Computed values

PET-OMat-S (machine-learned potential) predicts that Ti substituting for Zr in ScZrPd6 [P4/mmm] (1 in 4) has a substitution energy of 0.82 eV. r2SCAN+D3(BJ) gives Li substituting for Cd in Rb2SrCdAs2 [P-4m2] (1 in 4) a substitution energy of 0.58 eV. r2SCAN+D3(BJ)-ATM gives the Sn_Bi defect in Ba₂SrNBi [P2/m, No. 10] (1 in 6) (remark: doubtful) a substitution energy of 1.27 eV. vdW-DF-cx predicts that the Pt_Ag defect (next to 4 Ag and 8 Au) in Au₂Ag₃ [I4/mmm, No. 139] (1 in 15) (remark: doubtful: it includes the strain energy of another functional's geometry) has a substitution energy of 0.23 eV. DFT-r2SCAN predicts that the Si_Al defect in Sc₃InAl₂N₆ [Pmmm, No. 47] (1 in 8) has a substitution energy of 2.27 eV. optPBE-vdW predicts that the Ta_Co defect in CsCl-type CoGa (1 in 16) (remark: doubtful: it includes the strain energy of another functional's geometry) has a substitution energy of 1.51 eV. r2SCAN+SOC gives the Se_Cd defect in stannite-type Cu₂CdSnTe₄ (1 in 4) (remark: doubtful: it includes the strain energy of another functional's geometry) a substitution energy of 2.15 eV. DFT-r2SCAN gives the Al_Ga defect in SrGaSiH [P3m1, No. 156] (1 in 9) a substitution energy of -0.04 eV. DFT-PBEsol predicts that the Pb_Ga defect (site 2 of 4) in Ga₄AlP₃Sb₂ [Cm, No. 8] (1 in 12) has a substitution energy of 1.74 eV. SevenNet-l3i5 (machine-learned potential) predicts that the Co_Cr defect in CrN [I4/m, No. 87] (1 in 12) (remark: doubtful: it relaxed to a cell whose proportions differ from the given one's by over 8%) has a substitution energy of 1.05 eV. DFT-r2SCAN predicts that the Ge_Sn defect in PbSnS₂ [R3m, No. 160] (1 in 7) (remark: doubtful: it includes the strain energy of another functional's geometry) has a substitution energy of 0.51 eV. r2SCAN+D3(BJ)-ATM gives Ru substituting for Ti in geikielite (MgTiO3) [R-3] (1 in 14) a substitution energy of 7.47 eV. TM predicts that the Sn_Ga defect in rocksalt GaTe [Fm-3m, No. 225] (1 in 27) (remark: doubtful: it includes the strain energy of another functional's geometry) has a substitution energy of 0.16 eV. r2SCAN+rVV10 predicts that the Li_Al defect in CsCl-type RhAl (1 in 16) has a substitution energy of 0.64 eV. SG4 gives the Bi_Sb defect in Ti₆CSb [R-3, No. 148] (1 in 4) (remark: doubtful: it includes the strain energy of another functional's geometry) a substitution energy of 0.97 eV. DFT-PBEsol gives Cl substituting for Te (site 4 of 4) in Pb7SSe2Te4 [P1] (1 in 8) a substitution energy of -0.62 eV. r2SCAN+SOC predicts that the Ca_Mg defect in MgTa₃B₈ [P6/mmm, No. 191] (1 in 4) has a substitution energy of -0.50 eV. DFT-HSE06 gives Sb substituting for Te (site 2 of 3) in Mg2Cd3Se2Te3 [Cm] (1 in 9) (remark: doubtful: it includes the strain energy of another functional's geometry) a substitution energy of 2.20 eV. DFT-r2SCAN predicts that the S_O defect (next to 2 Ru) in Ba₃ZrRu₂O₉ [P6₃/mmc, No. 194] (1 in 18) has a substitution energy of 2.59 eV. N12 gives Pb substituting for Bi in Sc4C2Bi [R-3m] (1 in 4) (remark: doubtful: it includes the strain energy of another functional's geometry) a substitution energy of 0.27 eV. r2SCAN+D3(BJ)-ATM predicts that the In_Mg defect in Mg₂Ga [P6₃/mmc, No. 194] (1 in 36) (remark: doubtful) has a substitution energy of -0.20 eV. DFT-PBEsol predicts that the Co_Pt defect in Sr₅PtAg₂ [P-1, No. 2] (1 in 4) has a substitution energy of 3.20 eV. r2SCAN+SOC predicts that the Ag_Ta defect in L12 TaRh₃ (1 in 8) has a substitution energy of 3.62 eV. DFT-r2SCAN gives Ga substituting for Nb (12-fold site) in Nb5Te4 [I4/m] (1 in 25) a substitution energy of -0.36 eV. DFT (LDA) predicts that the As_S defect (next to 3 Pb and 2 Sn) in Pb₃SnS₄ [Amm2, No. 38] (1 in 12) (remark: doubtful: it includes the strain energy of another functional's geometry) has a substitution energy of 2.05 eV. vdW-DF3-opt2 predicts that Ti substituting for Y (site 2 of 2) in CaY2ZrP4 [P2/m] (1 in 8) (remark: doubtful: it includes the strain energy of another functional's geometry) has a substitution energy of 0.89 eV. DFT-HSE06 predicts that Sc substituting for Y (site 2 of 3) in LaY5N6 [C2/m] (1 in 20) has a substitution energy of 0.12 eV. DFT-r2SCAN predicts that the Al_Si defect (site 1 of 2) in HfWSi₂C₄ [P3m1, No. 156] (1 in 8) has a substitution energy of 0.34 eV. DFT-PBEsol gives the Ga_In defect in MgInAlTe₄ [I-4, No. 82] (1 in 5) a substitution energy of 0.02 eV. optB88-vdW gives Au substituting for Si in SiO2 [P6322] (1 in 12) (remark: doubtful: it includes the strain energy of another functional's geometry) a substitution energy of 12.67 eV. rev-vdW-DF2 gives the Y_La defect (next to 4 Pd and 8 Si) in La₂PdSi₃ [Fmmm, No. 69] (1 in 8) a substitution energy of 0.09 eV. MACE-MPA-0 (machine-learned potential) predicts that vanadium substituting for Nb (site 2 of 2) in Ta₂Nb₂TiC₅ [R3m, No. 160] (1 in 8) has a substitution energy of 0.27 eV.